DFT results

Pb2RuBiO6 (P21/c), (001) surface, 8.3 Å film
functional: DFT (r2SCAN)
remark: not the ground state
maximum local spin moment: 1.499 μ_B

Rb2NiBr5 (I4mm), (100) surface plane, 14.9 Å slab
functional: HISS
maximum local spin moment: 1.295 μ_B